formula & symmetry & theory & heat of formation [eV/atom] \\
\hline
YPtAs & P-6m2 & rSCAN & -1.36 \\
Cd3STe2 & Imm2 & r²SCAN+rVV10 & -0.60 \\
tetragonal Ba$_{4}$AgZn & P4/mmm & r²SCAN+SOC & -0.16 \\
rhombohedral In$_{5}$N$_{3}$As$_{2}$ & R$\bar{3}$m & HSE & 0.35 \\